Calculated properties

Ge in place of one Si atom in the top plane of the Mo/Si-terminated tetragonal MoSi2(110) surface by BEEF-vdW on rescaled rev-vdW-DF2 geometries (remark: the same calculation in rev-vdW-DF2 missed its lab check on pure metals) => ΔE_sub (Ge from Ge(s), Si to Si(s)) 0.29 eV, segregation energy E_seg with respect to the same type of site at a depth of 4.5 Å (negative if this site is favoured) -0.44 eV